formula; case; functional; remark; stable charge state at the VBM of InP [e]; stable charge state at the CBM of InP [e]
P vacancy near the interface of Al2O3 on InP(001) with In surface termination; 1.9 Å into the InP from interface 2, the lower cation-terminated (001) face of InP against Al2O3, at a site bonded to 4 In; DFT (r2SCAN); "one site in one model; shallow levels aren't counted; the defect moves or rebonds away from this site; includes a wider rearrangement of the stack"; 3; 1